compound, space group, case, functional, remark, result
B2NAs, "C2, monoclinic", "ultrathin sheet, 2-layer-thick film", r2SCAN+D3(BJ), -, mean NN distance 1.589 Å; thickness between the outermost atoms 6.687 Å; average spacing between adjacent layers 4.522 Å
Pb3SnSSe3, Cm, "(010) surface, 6.4 Å film", HSE06, -, mean NN distance 2.690 Å; slab thickness between the outermost nuclei 4.232 Å; closest atom–atom distance 2.382 Å
cubic Cs2NaAlF6, Fm-3m, "(110) surface, 6.1 Å film", HSE06, -, mean NN distance 2.059 Å; slab thickness between the outermost nuclei 5.114 Å; closest atom–atom distance 1.767 Å
ScV2 (110), "I4/mmm, tetragonal", slab thickness = 9.0 Å, r²SCAN, -, mean NN distance 2.506 Å; slab thickness between the outermost nuclei 7.188 Å; closest atom–atom distance 2.316 Å
Ti4VIr3 (100), "I4/mmm, tetragonal", slab thickness = 8.7 Å, r²SCAN, -, mean NN distance 2.586 Å; slab thickness between the outermost nuclei 6.788 Å; closest atom–atom distance 2.499 Å
Ru3CuAl2, P-3m1, "(10-10) surface, 3.6 Å film", r²SCAN, -, mean NN distance 2.434 Å; slab thickness between the outermost nuclei 2.698 Å; closest atom–atom distance 2.370 Å
L12 PtCu3 (111), -, slab thickness = 6.4 Å, r²SCAN, -, mean NN distance 2.570 Å; slab thickness between the outermost nuclei 4.227 Å; closest atom–atom distance 2.560 Å
AuSn2Bi (11-20), "R3m, rhombohedral", slab thickness = 6.4 Å, r²SCAN, -, mean NN distance 2.814 Å; slab thickness between the outermost nuclei 4.997 Å; closest atom–atom distance 2.733 Å
Ru3Co2Ni2 (0001), "R-3m, rhombohedral", slab thickness = 14.3 Å, r²SCAN, -, mean NN distance 2.576 Å; slab thickness between the outermost nuclei 12.64 Å; closest atom–atom distance 2.557 Å
Ru2CoCu (11-20), "P-6m2, hexagonal", slab thickness = 7.8 Å, r²SCAN, -, mean NN distance 2.474 Å; slab thickness between the outermost nuclei 6.410 Å; closest atom–atom distance 2.440 Å
Ti5MnIr6 (001), "P2/m, monoclinic", slab thickness = 13.2 Å, PBEsol, not the ground state, mean NN distance 2.584 Å; slab thickness between the outermost nuclei 11.21 Å; closest atom–atom distance 2.503 Å
Hg2Zn3Se5 (100), "Imm2, orthorhombic", slab thickness = 6.2 Å, HSE06, -, mean NN distance 2.465 Å; slab thickness between the outermost nuclei 4.617 Å; closest atom–atom distance 2.399 Å
VGeSb (100), "P4/nmm, tetragonal", slab thickness = 5.4 Å, PBEsol, -, mean NN distance 2.630 Å; slab thickness between the outermost nuclei 3.761 Å; closest atom–atom distance 2.550 Å
Gd2S3-type Y2O3, Pnma, "(001) surface, 6.4 Å film", HSE06, -, mean NN distance 2.126 Å; slab thickness between the outermost nuclei 5.051 Å; closest atom–atom distance 2.082 Å
MgTaN2, I41/amd, "(101) surface, 3.8 Å film", r²SCAN, -, mean NN distance 2.019 Å; slab thickness between the outermost nuclei 3.195 Å; closest atom–atom distance 1.954 Å
Pd7Al3 (110), "C2/m, monoclinic", slab thickness = 7.7 Å, r²SCAN, -, mean NN distance 2.492 Å; slab thickness between the outermost nuclei 6.723 Å; closest atom–atom distance 2.423 Å
Pb4S3Se (100), "Pmmn, orthorhombic", slab thickness = 8.4 Å, r²SCAN, -, mean NN distance 2.746 Å; slab thickness between the outermost nuclei 6.546 Å; closest atom–atom distance 2.725 Å
BaLa2Co (11-20), "P-3m1, trigonal", slab thickness = 8.1 Å, r²SCAN, -, mean NN distance 2.913 Å; slab thickness between the outermost nuclei 7.453 Å; closest atom–atom distance 2.470 Å
Ir2PtNiAl4 (110), "P4mm, tetragonal", slab thickness = 4.2 Å, r²SCAN, -, mean NN distance 2.526 Å; slab thickness between the outermost nuclei 2.138 Å; closest atom–atom distance 2.448 Å
Zr2ZnC, Cmcm, "(001) surface, 4.5 Å film", r²SCAN, -, mean NN distance 2.413 Å; slab thickness between the outermost nuclei 2.609 Å; closest atom–atom distance 2.266 Å
TaMoB (001), "Cmcm, orthorhombic", slab thickness = 4.7 Å, r²SCAN, -, mean NN distance 2.145 Å; slab thickness between the outermost nuclei 3.042 Å; closest atom–atom distance 1.779 Å
ThSe (110), "Pm-3m, cubic", slab thickness = 20.4 Å, r²SCAN, -, mean NN distance 3.140 Å; slab thickness between the outermost nuclei 18.12 Å; closest atom–atom distance 3.081 Å
Mg5PdAg4, -, "film with its surfaces parallel to the (101) planes, around 13 Å thick, {510} surface in the parent cubic setting, substitutional Au on the outermost Ag sites", PBEsol, -, mean NN distance 2.754 Å; thickness between the outermost atoms 11.75 Å; nearest-neighbour distance from a substitution site to the rest of the slab 2.656 Å
CsNaPo (100), "P4/nmm, tetragonal", slab thickness = 10.7 Å, HSE06, -, mean NN distance 3.349 Å; slab thickness between the outermost nuclei 8.218 Å; closest atom–atom distance 3.075 Å
Pd3Ag2S (001), "P4132, cubic", slab thickness = 5.4 Å, r²SCAN, -, mean NN distance 2.440 Å; slab thickness between the outermost nuclei 4.054 Å; closest atom–atom distance 2.271 Å
Mn2GaGe, I4mm, "(100) surface, 4.1 Å film", PBEsol, doubtful, mean NN distance 2.501 Å; slab thickness between the outermost nuclei 3.970 Å; closest atom–atom distance 2.387 Å
MgZn2O3 (11-20), "P-3m1, trigonal", slab thickness = 6.0 Å, HSE06, -, mean NN distance 1.988 Å; slab thickness between the outermost nuclei 4.482 Å; closest atom–atom distance 1.967 Å
Rb2KRhF6 (110), "Fm-3m, cubic", slab thickness = 12.6 Å, HSE06, -, mean NN distance 2.202 Å; slab thickness between the outermost nuclei 11.78 Å; closest atom–atom distance 1.951 Å
U2Pd2Sn (100), "P4/mbm, tetragonal", slab thickness = 7.4 Å, PBEsol, -, mean NN distance 2.804 Å; slab thickness between the outermost nuclei 5.734 Å; closest atom–atom distance 2.771 Å
NbCoTe2, P3m1, "sheet, 1 layer", r2SCAN+D3(BJ), -, mean NN distance 2.496 Å; thickness between the outermost atoms 3.679 Å; a 3.993 Å
TiNb (001), "P4/nmm, tetragonal", slab thickness = 12.8 Å, r²SCAN, -, mean NN distance 2.794 Å; slab thickness between the outermost nuclei 11.19 Å; closest atom–atom distance 2.768 Å
CrAu8Ag2 (010), "P-1, triclinic", slab thickness = 9.8 Å, r²SCAN, not the ground state, mean NN distance 2.795 Å; slab thickness between the outermost nuclei 8.964 Å; closest atom–atom distance 2.723 Å